DFT results

PBEsol run on single Mo adatom on Cu(100) with 0.25 ML Ta substituted into the top layer (remark: the same calculation in r2SCAN+rVV10 missed its lab check on metal adatoms; the adatom is metastable, as it's lower once it enters or rearranges the surface; the adatom is partly embedded, or the surface buckles under it; the added element's arrangement is assumed) finished: atomic adsorption energy with respect to the isolated atom (negative means binding) = -5.708 eV